Crystal; Symmetry; Method; Enthalpy of formation [eV atom⁻¹]
ordered CuIn0.5Ga0.5Se2; I-42m; r2SCAN; -0.6